Within PBEsol, the orthorhombic MoSi₆W₂(001) surface (No. 21) (6.6 Å film) (remark: doubtful: it includes the strain energy of another functional's geometry) is found to have a surface energy σ of 2.33 J/m².